Calculated properties

Calculations on Ba4Pd8SbS15 (Cm) with r2SCAN+D3(BJ)-ATM yield a largest local magnetic moment (spin contribution) of 0.251 Bohr magnetons.

Calculations on RbNiInCl6 (P312) with DFT (LDA) yield a largest local magnetic moment (spin contribution) of 1.407 Bohr magnetons.

With PBEsol+SOC, we obtain for TaRuFeAl (110) (F-43m) (t_film = 4.2 Å) a largest local magnetic moment (spin contribution) of 1.253 Bohr magnetons and a magnitude of the largest atomic orbital magnetic moment of 0.071 Bohr magnetons.

Calculations on IrF4 (100) (Fdd2) (t_film = 14.0 Å) with HISS yield a largest local magnetic moment (spin contribution) of 1.704 Bohr magnetons.